Simulation summary

Task: estimate the HISS result for Al₄Pt₄VTa₃ in P4̄3m.
Answer: calculated bandgap 1.37 eV